{"compound": "Sc3AlB2N6", "space_group": "Amm2", "method": "rev-vdW-DF2", "atomic volume [Å³ per atom]": 11.4}